| Compound | Case | Functional | Result |
|---|---|---|---|
| W3TeSe5 | sheet | r2SCAN meta-GGA | average in-plane Young's modulus of the sheet 117.0 N/m |
| ZnGa2P2I2 | freestanding sheet | PET-MAD-S 1.6 (machine-learned potential) | average in-plane Young's modulus of the sheet 25.39 N/m |
| WSTe | freestanding sheet | PET-OMAD-S (machine-learned potential) | average in-plane Young's modulus of the sheet 116.9 N/m |
| ZnAlGaP2I2 | freestanding sheet | optB88-vdW | average in-plane Young's modulus of the sheet 19.88 N/m; mixing energy relative to isostructural ZnAl2P2I2 and ZnGa2P2I2 sheets -5.103 meV per atom |
| MgBr2 (magnesium bromide) | freestanding sheet | DFT (PBEsol) | average in-plane Young's modulus of the sheet 29.39 N/m |
| PbCl2 | sheet | r2SCAN meta-GGA | average in-plane Young's modulus of the sheet 16.31 N/m |
| ordered In0.5Ga0.5Te0.75Se0.25 | freestanding sheet | PET-MAD-S 1.6 (machine-learned potential) | average in-plane Young's modulus of the sheet 50.76 N/m; mixing energy relative to isostructural InGaSe2 and InGaTe2 sheets -3.329 meV per atom |
| ordered AlTe0.5Se0.5 | freestanding sheet | r2SCAN meta-GGA | average in-plane Young's modulus of the sheet 68.19 N/m |
| MoSTe | freestanding sheet | PET-OMAD-S (machine-learned potential) | average in-plane Young's modulus of the sheet 106.3 N/m |
| In3Ga3S3TeSe2 | freestanding sheet | DFT (PBEsol) | average in-plane Young's modulus of the sheet 61.57 N/m |
| ordered AlTe0.25Se0.25S0.5 | freestanding sheet | DFT (PBEsol) | average in-plane Young's modulus of the sheet 70.05 N/m |
| CdPb2Br6 | freestanding sheet | PET-OMAD-S (machine-learned potential) | average in-plane Young's modulus of the sheet 15.89 N/m |